Computed values

Formula; Case; Functional; Remark; Result
oxygen vacancy near the a-SiO2/a-InGaZnO4 interface (model 2); layer: amorphous SiO2, distance from interface 1: 2.9 Å, bonded atoms: 2 Si; HSE; "one site in one model; a metastable level; the defect moves or rebonds away from this site; includes a wider rearrangement of the stack; not converged with the cell's size; this method missed its lab check; includes rebonding"; "vertical level above valence band of amorphous InGaZnO4 (charge +1 to +2) 0.54 eV; mass-weighted displacement ΔQ between the charge states (+2/+1) 7.8 amu^½ Å"
a-Al2O3/a-InGaZnO4 interface with a nearby oxygen vacancy; z = 0.2 Å into a-InGaZnO4 (z = 0 at interface 1), bonding neighbors: 1 Al, 1 Ga, 1 Zn; HSE; "one site in one model; a metastable level; the glass itself may hold the carrier; this method missed its lab check; includes rebonding"; "vertical level above valence band of amorphous InGaZnO4 (charge 0 to +1) 0.85 eV; relaxation energy after the vertical transition (charge 0 to +1) 1.27 eV; mass-weighted displacement ΔQ between the charge states (+1/0) 4.6 amu^½ Å"
a-HfO2/a-InGaZnO4 interface with a nearby oxygen vacancy; z = 6.4 Å into a-InGaZnO4 (z = 0 at interface 1), bonding neighbors: 1 Ga, 2 In, 1 Zn; HSE; "one site in one model; one charge is only metastable; the defect moves or rebonds away from this site; not converged with the cell's size; a lower structure may be missing; this method missed its lab check; includes rebonding"; "vertical level above valence band of amorphous InGaZnO4 (charge +1 to +2) 1.21 eV; mass-weighted displacement ΔQ between the charge states (+2/+1) 25.1 amu^½ Å"